Within HSE06, LiTmS2 (R-3m) is found to have a volume of 19.6 Å³/atom.
LuY2O4F (C2/m) was studied in HSE06, where its calculated band gap equals 5.14 eV.
K₃FeBrF₅ (P4/m) was studied in r2SCAN+U, where its energy of formation equals -2.57 eV/atom.
ThTe (Fm-3m) was studied in r2SCAN+rVV10, where its density equals 9.54 g/cm³, its energy above competing phases equals 98 meV/atom, its cohesive energy equals 5.55 eV/atom and its states at Fermi level equals 0.81 per eV per atom. When ThTe (CsCl type, Pm-3m) is measured, the density is 10.65 g/cm³ (X-ray density).
Ag₂TeO₄ (Fddd) was studied in PBE, where its volume equals 17.0 Å³/atom.
Within r2SCAN, TmMn6Ga2Sn4 (P6/mmm) is found to have a density of 7.90 g/cm³, an energy above competing phases of 5 meV/atom and a states at Fermi level of 0.60 per eV per atom.
Within HSEsol, Na₂ThS₃ (C2/m) is found to have a calculated least direct gap of 3.78 eV, a density of 4.34 g/cm³ and an energy above competing phases of -102 meV/atom.
Within r2SCAN with independent particles and HSE06's gap, where absorption reaches 1 per μm, NaCuS (P63/mmc) (gap: HSE06, wavelength: 589, thickness: 500) is found to have a photon energy at which absorption reaches 1 per μm of 1.52 eV.
Within PBE, Ca3IrN3 (Cmcm) is found to have a volume of 15.8 Å³/atom.
RhPS (Pca2₁) was studied in r2SCAN+rVV10, where its energy of formation equals -0.89 eV/atom.
Within r2SCAN, YReSi (P-62m) is found to have a shear modulus of 62 GPa and a Young's modulus of 163 GPa.
Na₂MgBeF₆ (Fm-3m) was studied in r2SCAN, where its volume equals 10.1 Å³/atom.
Within r2SCAN+rVV10, BaAlSn (P-6m2) is found to have a volume of 32.1 Å³/atom.
Within r2SCAN+U, LiFeF₄ (I-4) is found to have a volume of 24.2 Å³/atom.
Mn₃Co₂NiAs₃ (Amm2) was studied in r2SCAN, where its largest atomic moment equals 3.71 μB, its magnetisation equals 0.95 T, its size of the spin polarisation at Fermi level equals 48 % and its lead of parallel spins over the best other order equals 14.2 meV per magnetic atom.
Within r2SCAN+U, Ba₂CrRuO₆ (P6₃mc) is found to have a density of 6.50 g/cm³.
GdAuAs₂ (Cmce) was studied in r2SCAN, where its energy of formation equals -0.82 eV/atom.
Within HSE06, Mg₃PN (Pm-3m) is found to have a calculated least direct gap of 2.50 eV.
Within PBE, LaOsSi₃ (I4mm) is found to have a volume of 18.5 Å³/atom.
SrB₃PO₈ (P3) (NM calculation) was studied in r2SCAN, where its energy of formation equals -2.69 eV/atom.
Within r2SCAN+U+rVV10, Na₂Ni(SeO₄)₂·2H₂O (P-1) is found to have a density of 3.59 g/cm³ and an energy above competing phases of -29 meV/atom.
Within r2SCAN, CsFeVSe₄ (I-4) is found to have a volume of 30.4 Å³/atom.
Within r2SCAN, PdTiF₆ (Fm-3m) is found to have a volume of 16.3 Å³/atom.
Within r2SCAN, Cs₂PtAu₂(CN)₆ (C2/m) is found to have a calculated band gap of 3.51 eV.
Cr2O(PO4) (C2/c) was studied in r2SCAN+U, where its density equals 3.99 g/cm³ and its energy above competing phases equals 38 meV/atom.
Within r2SCAN, V₃Ru₂Ir₄Ga₃ (Imm2) is found to have a largest atomic moment of 1.63 μB, a magnetisation of 0.00 T, a size of the spin polarisation at Fermi level of 0.0 % and a lead of parallel spins over the best other order of -13 meV per magnetic atom.
Within r2SCAN, BiNiReO6 (P21) is found to have a largest atomic moment of 1.61 μB, a magnetisation of 0.00 T and a lead of parallel spins over the best other order of -14 meV per magnetic atom.
Within r2SCAN, CoFeN₂ (I-42d) is found to have a calculated band gap of 0.00 eV.
Within r2SCAN+U, Cs2Co2O5 (P321) is found to have a density of 3.59 g/cm³ and an energy above competing phases of 124 meV/atom.
Within r2SCAN, In₂Mo₃O₁₂ (R3) is found to have a net moment of 0.00 μB/atom.
CaTe (P6₃/mmc) was studied in PBE, where its energy of formation equals -1.62 eV/atom. In experiments on CaTe (Fm-3m), the formation enthalpy is -272.1 kJ/mol.
ZnGaSbTe (R3m) was studied in r2SCAN+rVV10, where its energy of formation equals -0.34 eV/atom.